{"compound": "Fe5Co3PtNi", "space_group": "P4mm", "method": "DFT (PBEsol)", "elastic constant C13 [GPa]": 207.8, "elastic constant C33 [GPa]": 260.2, "elastic constant C44 [GPa]": 138.7, "largest spin moment on one atom [μB]": 2.848, "Poisson's ratio (Hill average)": 0.340, "longitudinal speed of sound in a polycrystal [km/s]": 5.611}